Calculations on HfS₂Br₂ [P1̄] with r2SCAN+rVV10 yield a formation energy of -1.3 eV per atom.
Calculations on the (101) face of WGe₂ (tungsten digermanide) [I4/mmm] (terminated by Ge over W) with r2SCAN yield a work function of 4.9 eV.
With r2SCAN with HSE06 band edges, we obtain for a Co-on-Ti substitution (Co(Ti)) in Ca₄TiN₄ [P1̄] a transition level above valence band (+2/+1) of 0.41 eV, a transition level below conduction band (+2/+1) of 2.08 eV, a transition level above valence band (+1/0) of 1.07 eV, a transition level below conduction band (+1/0) of 1.41 eV, a transition level above valence band (0/-1) of 1.70 eV and a transition level below conduction band (0/-1) of 0.78 eV.
Calculations on a (001)-oriented Zr₂Nb₂C₃ surface [C2/m] (terminated by Nb over C) with r2SCAN yield a tensile surface stress averaged over directions of 1.6 N/m.
With r2SCAN, we obtain for a (110)-oriented Er₂Ni₂In surface [Cmmm] (terminated by Er over Ni) a work function of 3.2 eV.
Calculations on a (111)-oriented Ba₄FeTaO₈ surface [Cmmm] (terminated by O over 2 Ba) with r2SCAN+U yield a moment within spheres of topmost atoms (Fe) of 3.82 μB.
With r2SCAN, we obtain for the (010) surface of BaIrO3 [C2/c] (ending in half a plane of Ba2Ir2 over O) a work function of 3.5 eV.
Calculations on a (101)-oriented Ca₇NbSi₂N₉ surface [P2₁/m] (terminated by N over Ca, from the bulk band edges) with HSE06 yield an ionization energy of 4.1 eV.
With HSE06, we obtain for Cl on Se's site in ScSiSe3 [R-3] (remark: further charges may be stable) a transition level above valence band (+1/-1) of 1.87 eV and a transition level below conduction band (+1/-1) of 0.16 eV.
With r2SCAN, we obtain for diffusion of the Sn(Zr)-Vac(Zr) complex in monoclinic zirconium dioxide (charge state -4) (remark: this method missed its lab check) a migration barrier (along [0 0 1]) of 2.37 eV.
With r2SCAN with HSE06 band edges, we obtain for La on Th's site in Th2O(PO4)2 [Cmce] (in the growth that favours it most) a formation energy with Fermi level in mid gap of 0.47 eV.
Calculations on a complex of a Sb-on-Ge substitution and an O vacancy defect (Sb(Ge)–Vac(O)) in argutite (germania) with r2SCAN (remark: at or just beyond a band edge in HSE06) yield a transition level above valence band (+1/0) of 2.97 eV.